r²SCAN predicts that tin oxide (SnO₂) in Pnma has an εs of 9. Measurements on SnO2 (cassiterite, P42/mnm) find a static permittivity of 14 (natural mineral grains).

r2SCAN+D4 predicts that CdMg₂S₂Se in Imm2 has an εs of 7.

PBEsol predicts that copper silver aluminum oxide (CuAgAl₂O₄) in P6̄m2 (periodic 1/1 multilayer) has an εs of 10.

N12 gives CuBC₄N₄ in P4̄3m (biaxially strained by -2.4% in the (111) plane) an εs of 3.

SOGGA gives MgGeF₆ in Fm3̄m an εs of 5.

r²SCAN gives cesium zinc tin telluride (Cs₂Zn₂SnTe₄) in C2/m (remark: doubtful) an εs of 24.

PBEsol predicts that rubidium potassium sodium chloride (RbK₂NaCl₄) in P2/m has an εs of 8.

PBEsol gives CsRbAl2S4 in C2 (-3% uniaxial strain along [010]) an εs of 8.

r²SCAN predicts that Rb₂SeO₂F₄ in I4/mmm has an εs of 5.

r²SCAN predicts that LuAlO3 in Imma (remark: doubtful: two programs disagree under PBEsol) has an εs of 29. Experiment gives LuAlO3 (orthorhombic, Pnma) a static permittivity of 12 (film, accumulation capacitance).

PBEsol predicts that AgH₃NI in P2₁/m has an εs of 7.

r2SCAN+D3(BJ) predicts that NaLiGa2Te4 in I-4 has an εs of 9.

r²SCAN gives CaLaZnNbO₆ in P1 an εs of 61.

r2SCAN+D3(BJ)-ATM predicts that BeO2 in Pa-3 (+1% biaxial strain in the (001) plane) has an εs of 16.

r²SCAN gives BaSrTa2N2O4 in I4mm an εs of 33.

r²SCAN predicts that ilmenite-type ZnTiO₃ (biaxially strained by -1.2% in the (0001) plane) has an εs of 23. Experimentally, unstrained ZnTiO3 (R-3) has a static permittivity of 19 (ceramic, at 10 GHz).

PBEsol predicts that GeSe₂O₆ in P2₁/c (biaxially strained by +1% in the (100) plane) has an εs of 8.

PBEsol gives AlIn3P4 in P-43m (remark: doubtful) an εs of 13.

r²SCAN predicts that ordered AlP₀.₆As₀.₄ in C2 has an εs of 10.

PBEsol gives ordered SnS₁.₇₅Se₀.₂₅ in R3m (remark: doubtful) an εs of 14.

PBEsol predicts that scheelite ScVO₄ (biaxially strained by -0.75% in the (001) plane) has an εs of 22.

PBEsol predicts that sodium yttrium oxide (NaYO₂) in P6₃/mmc (under uniaxial strain of -2% in the [112̄0] direction) has an εs of 15.

PBEsol predicts that lithium sodium indium chloride (Li₂NaInCl₆) in R3 (cell parameters taken from Li₂AgInCl₆) has an εs of 8.

PBEsol predicts that Mg₂AsN₃ in Cmc2₁ has an εs of 9.